Calculated properties

## a-Al₂SiO₅, reaction Si-O + NH3 → Si-NH2 + H-O of one molecule with one Si-O bond, at one 1.61 Å bond picked for a low transition state, with the attacked Si bonded to 4 O, and the leaving O to 1 Si and 1 Al at an angle of 122° to the bond
transition-state theory on r²SCAN+rVV10 results
remark: not checked against measurements; a learned potential made the glass; other bonds change too; the search is unsure in glasses with a metal; includes the molecule's move from another atom, where it may react more easily; rough, as the saddle's unstable mode wasn't resolved; the attacked bond doesn't fully break; no tunnelling or back reaction
log10 of the rate constant in s⁻¹ (once the molecule is beside the bond, 400 °C): 3.8
log10 of the rate constant in s⁻¹ (once the molecule is beside the bond, 900 °C): 7.7

## a-InGaZnO₄ (cooling rate 3 K/ps), O atom (neighbours Zn at 2.10 Å (which has 4 O), In at 2.15 Å (6 O), In at 2.18 Å (6 O), In at 2.32 Å (6 O); 2.55 Å from the defect) at interstitial H (charge -1; as H on metal; nearest metals Zn at 1.8 Å, In at 2.0 Å, Zn at 2.1 Å, Ga at 3.1 Å and Ga at 3.4 Å)
LAK on r²SCAN geometries results
remark: such values missed their lab check; a learned potential made the glass; usually not the lowest form at this charge; includes a lasting rearrangement of the glass
quadrupole coupling C_Q of ¹⁷O: 1.89 MHz
field-gradient asymmetry η: 0.65

## a 5-atom Al cluster on Al(111), lowest form found, unreacted with the surface
r²SCAN+rVV10 results
remark: this method missed its lab check
binding energy per atom against isolated adatoms (positive if bound): 0.49 eV
energy to detach one atom as an isolated adatom: 0.72 eV
energy per atom relative to the bulk metal: 0.39 eV
binding energy per atom against free atoms (positive if bound): 3.35 eV
energy to split into adsorbed clusters of 3 and 2 atoms: 0.93 eV

## In-Zn-O in the amorphous phase (In:Zn at. ratio 1:1), O atom (bonded to 2 In and 2 Zn; 2.93 Å from the defect) at an O vacancy (charge 0; the missing O was bonded to 3 In and 1 Zn; nearest metals Zn at 1.8 Å, In at 2.0 Å, In at 2.5 Å, In at 2.7 Å and Zn at 2.8 Å)
r2SCAN results
remark: such values missed their lab check; a learned potential made the glass
quadrupole coupling C_Q of ¹⁷O: 1.61 MHz
field-gradient asymmetry η: 0.87

## gaseous Hf(OMe)4(PH3)⁻, doublet, anion of: tetramethoxo(phosphine)hafnium
ωB97X-D3(BJ) results
remark: the ion is at best metastable
shortest Hf-O distance (center to ligand): 2.010 Å
longest Hf-O distance (center to ligand): 2.026 Å
Hf-P distance: 2.687 Å
smallest O-Hf-O angle: 92 degrees
largest O-Hf-O angle: 165 degrees
smallest O-Hf-P angle: 82 degrees

## the gas-phase dissociative electron attachment e⁻ + Ni(OMe)2 → Ni(OMe) + OCH3⁻
ωB97M-V//ωB97X-D3(BJ) results
remark: not checked against measurements
thermochemical threshold energy at 0 K: 2.11 eV

## adsorbed C atom (C_ad) on free-standing monolayer 1T-PtSe₂
r²SCAN+rVV10 results
most stable charge with Fermi level in mid gap: 0.00 e

## amorphous mixed oxide of indium, gallium and zinc in the atomic proportions 3:2:1, metal atom (of those within 4 Å) whose 1s level changes most at an O vacancy (charge +2)
r2SCAN results
remark: such values missed their lab check, which had only other elements; a learned potential made the glass
size of the quadrupole coupling C_Q of ¹¹⁵In (mean over 4 sites where that is In): 273 MHz
size of the quadrupole coupling C_Q of ¹¹⁵In (lowest of 4 sites where that is In): 191 MHz
size of the quadrupole coupling C_Q of ¹¹⁵In (highest of 4 sites where that is In): 330 MHz
scatter (1σ) of the size of the quadrupole coupling C_Q of ¹¹⁵In (over 4 sites where that is In): 62 MHz

## beta-Si₃N₄ (space group #176), Y_Si center, net spin 2 μB at charge +1 and 1 μB at charge 0
r²SCAN + one-dimensional multiphonon theory with HSE06 coupling results
remark: it has rearranged away from the named sites; one charge would lose its carrier to a band; such values missed their lab check badly, and real capture can be far faster
direct multiphonon capture cross-section at 300 K (hole capture at charge 0): 3.2e-19 cm²

## clean (111) surface of rhodium, surface Rh atom (bonded to H and 9 Rh, and to Si of the adsorbate; 0.1 Å above the adsorbate-free surface's top heavy atom; one of 3 alike) beside reacted SiH3(NiPr2) (split into C6H14NSi (on Rh) and 3 × H (on Rh)), coverage 1.01 per nm²
RPBE ΔSCF on r²SCAN+rVV10 geometries results
remark: its lab check passed, but had no case like this; other products may be lower
core-level Rh 3d5/2 binding energy (from the Fermi level, calibrated to one measured line): 307.00 eV
core-level Rh 3d5/2 binding-energy shift (relative to the substrate's own line): -0.22 eV

## C15 Laves phase BaPd₂, r2SCAN structure
r²SCAN + Boltzmann transport with a constant mean free path results
remark: not checked against measurements
transverse orbital magnetoresistance Δρ/ρ (averaged over three axes, with field times mean free path at 100 T nm): 2.4 %
transverse orbital magnetoresistance Δρ/ρ (averaged over three axes, with field times mean free path at 1000 T nm): 120 %
longitudinal orbital magnetoresistance Δρ/ρ (averaged over three axes, with field times mean free path at 100 T nm): 0.41 %
longitudinal orbital magnetoresistance Δρ/ρ (averaged over three axes, with field times mean free path at 1000 T nm): 6.4 %

## La-doped monoclinic HfO₂ (P21/c) with La on 6.25% of cation sites and charge-compensating vacancies on 1.56% of O sites, clamped to the polar phase's (001) plane at -3% biaxial strain, in its own lowest orientation, one quasi-random Hf30La2O63 cell
r²SCAN+rVV10 results
effective coordination number of La: 5.8
mean bond length of La: 2.333 Å
effective coordination number of Hf: 6.5
mean bond length of Hf: 2.101 Å
effective coordination number of O: 3.3
mean bond length of O: 2.105 Å